DFT results

formula, symmetry, system, functional, remark, "f_res,min from the phonon scattering phase shifts, sharp or broad resonance [THz]"
4H-carborundum, P6₃mc, "H replacing C (HC), 4H, C k site, -1 charge state, off-center H", PBEsol (partly with r2SCAN force constants) + T-matrix, "not checked against measurements; the defect's scattering is probably a little low; a charged defect's resonance can depend on the cell's size; from a small supercell, whose images affect the defect strongly; rough, as a distortion around the defect is nearly unstable", 3.4
ZnInGaO4, R3m, "vacancy on O's site, ordered model, (1 Ga + 3 Zn)-coordinated O site, neutral", PBEsol (partly with r2SCAN force constants) + T-matrix, "not checked against measurements; the real, disordered material conducts heat much less well; a lower structure may have been missed; this charge state may not be the stable one", 2.1
periclase (magnesium monoxide), -, "As replacing O (AsO), charge state -1", PBEsol (partly with r2SCAN force constants) + T-matrix, not checked against measurements; the defect's scattering is probably a little low; a charged defect's resonance can depend on the cell's size, 4.5
wurtzite aluminium nitride, -, "As interstitial (Asᵢ), charge state -1", PBEsol (partly with r2SCAN force constants) + T-matrix, "not checked against measurements; the defect's scattering is probably a little low; a charged defect's resonance can depend on the cell's size; rough, as an atom is too loosely held to be harmonic", 1.8
3C-gallium monophosphide, -, "F replacing P (FP), charge-neutral defect, F relaxed from the lattice site to an interstitial-like position next to a vacancy", r2SCAN + T-matrix, not checked against measurements, 2.2
diamond-cubic germanium, -, "substitutional Mn (MnGe), neutral defect with 3 unpaired electrons", PBEsol (partly with r2SCAN force constants) + T-matrix, "not checked against measurements; leaves out scattering by the defect's spin or reorientation; from a small supercell, whose images affect the defect strongly; the host's gap nearly or wholly closes in this functional", 1.4